With TM, we obtain for substitutional Sn on the Hf site in HfSiO4 (I41/amd) (1 in every 6 substituted) a ΔE_sub of 6.29 eV.

With HSE06, we obtain for substitutional Mn on the Zr site (next to 2 Nb and 6 Rh) in Zr6NbRh5 (C2/m) (1 in every 12 substituted) (remark: doubtful: it includes the strain energy of another functional's geometry) a ΔE_sub of 0.33 eV.